rev-vdW-DF2//r²SCAN+rVV10 gives the reaction Ga* + 3 F* + 2 CF3COOH(g) → Ga vacancy + GaF(CF3COO)2(g) + 2 HF(g) at a top Ga atom (originally bonded to 5 F) on 5-fold site on the GaF3(01-12) surface (cell area 2.01 nm²) (remark: r2SCAN+rVV10 missed its lab check on which materials etch) an overall reaction energy per atom removed of 3.43 eV.